Computed values

GaSbSeTe2 (Imm2) by GGA-PBEsol -> longest center-to-vertex distance in the Ga coordination polyhedron 2.998 Å
ideal β-cristobalite GeO$_{2}$, fixed TiO$_{2}$ cell by HSE06 hybrid DFT -> computed direct band gap 2.596 eV; vs experimental value: unstrained GeO2 (rutile, P42/mnm): optical gap = 5.35 eV (direct-allowed transition)
Pb3HfTi2O9 (Cmmm), at 8 GPa by BLYP -> computed direct band gap 2.245 eV
V$_{3}$Se$_{4}$ (#12), -1% (001) biaxial strain by GGA-PBEsol -> average DOS within approximately ±0.2 eV of the Fermi level 0.584 states/eV per atom, spin polarisation in the vicinity of the Fermi level 8.15 %, maximum local spin moment 1.526 μ_B, total energy per atom referenced to zero strain 2.372 meV/atom, direction-averaged in-plane stress σ$_{ip}$ (positive for tension) -1.858 GPa
ScInGa2O6 (P-3m1) by GGA-PBE (remark: without LO-TO splitting) -> highest Γ-point phonon frequency 642 cm^-1
BaHg2Si2Se7 (Pc), +1% biaxial strain in the (001) plane by GGA-PBEsol -> electron band mass 0.28 m₀
BiSbSe$_{2}$Te (#10) by r2SCAN+D3(BJ) -> electron band mass 0.14 m₀
Sr3RuFeO7 (I4mm) by PBE+U -> net magnetization 0.00 μB/atom
MgCd$_{2}$S$_{3}$ (#156), +3.6% (0001) biaxial strain by DFT-LDA -> computed direct band gap 1.150 eV
NiMnFe$_{2}$B$_{2}$ (#42) by GGA-PBE -> net magnetization 0.99 μB/atom
Mg$_{4}$GeSiO$_{8}$ (#156), +1.5% (10$\bar{1}$0) biaxial strain by GGA-PBEsol -> mean atomic volume 10.9 Å³/atom
B$_{2}$CO (#156) by GGA-PBE -> computed direct band gap 2.282 eV
Na$_{6}$CO (#187) by MACE-MPA-0 (machine-learned potential) (remark: without LO-TO splitting) -> highest Γ-point phonon frequency 299 cm^-1
C$_{2}$GeSi$_{5}$ (#8) by GGA-PBEsol -> density ρ 3.259 g/cm3, nearest-neighbor distance averaged over all atoms 1.910 Å, lattice parameter a 7.073 Å, b-axis lattice constant 7.038 Å, c-axis lattice parameter 4.856 Å, conventional unit cell angle β 91.86 °
Ba$_{2}$Na$_{2}$H$_{3}$F$_{3}$ (#115), under an applied pressure of 3 GPa by HSE06@PBE -> computed direct band gap 4.810 eV
NiPtCo$_{2}$Fe$_{2}$ (#99), +3.6% (001) biaxial strain by GGA-PBE -> mean atomic volume 12.4 Å³/atom